Simulation summary

1. Lu4CON2 (R-3m): r2SCAN mass per unit volume 11.41 g/cm3, signed distance to the hull of all other phases (positive above) 40 meV per atom, E_coh 6.63 eV/atom, DOS at the Fermi level 0.13 per eV per atom
2. calcium pyroantimonate (Imma): HSE06 formation enthalpy -2.2 eV/atom
3. CsTi3Te3 (P63/m): r2SCAN+rVV10 formation enthalpy -0.9 eV/atom
4. In2S3 (P3112), temperature: 300: derived from AMSET without the carriers' screening of phonons (r2SCAN's bands fitted to HSE06's, with spin-orbit coupling), and from the phonons' Boltzmann equation (r2SCAN) maximum n-type thermoelectric figure of merit at 300 K using the computed κL 0.10
5. Re14RuOs (Amm2): r2SCAN modulus of rigidity 196 GPa, tensile modulus 503 GPa
6. K12WO6 (P2_1/c): r2SCAN magnetization M 0.0 μB per atom
7. MoRuP2 (P63/mmc): r2SCAN modulus of rigidity 100 GPa, tensile modulus 262 GPa
8. PrOs2 (P6_3/mmc): r2SCAN Fermi velocity vF 3.24 10⁵ m/s
9. CdSeS (P2_13): r2SCAN+rVV10 bulk modulus K 65 GPa
10. 3R-cuprous aluminate, temperature: 300: r2SCAN+U four-phonon scattering fraction for heat-carrying modes at 300 K from the Boltzmann transport equation with r2SCAN+U 10.9 %, MFP above which phonons contribute half of κL at 300 K from the Boltzmann transport equation with r²SCAN+U 68.3 nm
11. Ta2PdSe6 (C2/m), (20-1)-oriented surface: r2SCAN+rVV10 E_surf 0.2 J/m2
12. La5Ge3N (P6_3/mcm), (0001)-oriented surface: r2SCAN work function φ 2.4 eV
13. Bi3S4Cl (R3m): r2SCAN optical dielectric constant 8.64, lowest optical phonon frequency ω_opt(Γ) 13 cm⁻¹, highest zone-centre vibrational frequency including the LO shift 267 cm⁻¹, mean polar phonon frequency 83 cm⁻¹
14. LiTaOsSi (F-43m), temperature: 300: Boltzmann equation in r2SCAN directionally averaged lattice contribution to the thermal conductivity at 300 K (DFT, r2SCAN) 27.4 W/m·K, κ_lat along the lowest-conductivity axis (T = 300 K, BTE, r²SCAN) 27.36 W/m·K, lattice thermal conductivity anisotropy ratio κ_max/κ_min at 300 K (BTE, r2SCAN) 1.00, average phonon broadening relative to mode frequency at 300 K from the BTE with the r2SCAN functional 0.48 %, fractional contribution of intermode tunnelling to κph at T = 300 K from the phonon Boltzmann equation in r2SCAN 0.76 %
15. Li3TaTe4 (P-43m): r2SCAN mass per unit volume 4.04 g/cm3, signed distance to the hull of all other phases (positive above) 37 meV per atom, E_coh 3.52 eV/atom
16. calcium digermanide (I4_1/amd): PBEsol cell volume per atom 23 Å3/atom
17. AgCu2Sc3Se6 (C2/m): perturbation theory (r2SCAN) high-frequency dielectric constant used as input to AMSET 10.1
18. FeSeS (Pbca): HSE06 calculated minimum direct band gap 2.04 eV
19. CaY3Sc4Te8 (R-3m): r2SCAN cell volume per atom 28 Å3/atom
20. Ca3Hg3Sb4 (Cm): r2SCAN formation enthalpy -0.6 eV/atom
21. Li2W4O8I3Br7 (P-1): r2SCAN+rVV10, harmonic lowest Γ-point optical phonon frequency (r2SCAN, negative if imaginary) 10 cm⁻¹, highest optical phonon frequency at the Gamma point calculated with r2SCAN without LO/TO splitting 1001 cm⁻¹, r2SCAN frequency of the softest cell-doubling mode (imaginary shown as negative) 4 cm⁻¹, frequency of the most unstable phonon mode from r2SCAN (negative, or 0 if all modes are stable) 0 cm⁻¹, r²SCAN maximum phonon frequency ω_max 1001 cm⁻¹, mean phonon wavenumber at the r²SCAN level 246 cm⁻¹
22. ordered Sc0.125Al0.875N (P3m1): HSE06 calculated band gap 5.3 eV
23. In5Pb2Te2 (P4/nmm): r2SCAN+rVV10 mass per unit volume 7.64 g/cm3, signed distance to the hull of all other phases (positive above) 31 meV per atom, E_coh 2.89 eV/atom, DOS at the Fermi level 0.26 per eV per atom
24. RbBaSb (P6_3/mmc): r2SCAN degree of cancellation of the positive thermal expansivity contribution by negative-γ phonon modes at T = 300 K (r2SCAN meta-GGA) 0.00 %
25. VMn2Co3Ge3 (Ima2): r2SCAN mass per unit volume 7.89 g/cm3, signed distance to the hull of all other phases (positive above) 25 meV per atom, E_coh 4.37 eV/atom, DOS at the Fermi level 0.32 per eV per atom
26. Y3ScO6 (R-3): HSE06 magnetization M 0.0 μB per atom
27. La2AlI3 (P-3m1): PBEsol mass per unit volume 5.24 g/cm3, signed distance to the hull of all other phases (positive above) 44 meV per atom, DOS at the Fermi level 0.69 per eV per atom
28. zinc-blende indium(III) phosphide (F-43m): HSE06+D3, of the electrons alone, at long wavelengths birefringence 0.000, index of refraction (n) 2.978 [observed: refractive index 3.21 (at 1300 nm)]
29. Sc2CoNi (Fm-3m): r2SCAN+rVV10 formation enthalpy -0.4 eV/atom
30. AgAuGa2Te4 (I-4), temperature: 300, mass of: Au, mass: 107.9: Boltzmann equation in r2SCAN+rVV10, with Au's mass set to 107.9 κl,avg (300 K, BTE, r2SCAN, mass of one element modified) 0.73 W/m·K, largest principal value of the r2SCAN BTE lattice thermal conductivity tensor at 300 K with the mass of one element artificially altered 0.77 W/m·K, r2SCAN BTE phonon thermal conductivity κph in the direction of poorest heat conduction at 300 K, with one element assigned a different mass 0.66 W/m·K, κ_lat anisotropy ratio (max/min) at 300 K from the r2SCAN phonon BTE with mass substitution on a single element 1.16, r2SCAN BTE isotope-pure κph at T = 300 K, averaged over directions, with one element assigned a different mass 0.74 W/m·K, mean relative phonon linewidth at 300 K (BTE, r2SCAN, one element's mass changed) 6.93 %
31. Li2In3Sn3 (Imm2): r2SCAN root mean square Fermi velocity 8.11 10⁵ m/s, plasma frequency ωp along a 4.10 eV, ωp,b 3.92 eV, plasma frequency along the c axis 4.01 eV
32. SrTa2Si4O14 (Pc): r2SCAN formation enthalpy -3.1 eV/atom